Task: estimate the HSE06 result for Ag2PdF4 in P4/mmm.
Answer: theoretical least direct gap 2.93 eV

Task: estimate the HSE06 result for CsRbO in Pnma.
Answer: theoretical least direct gap 1.78 eV

Q: What does HSE06 give for Rb2Tl8S5 in P1?
A: The theoretical least direct gap is 1.10 eV.

Q: What does PBE+U give for FeF3 in R32?
A: The theoretical least direct gap is 3.13 eV.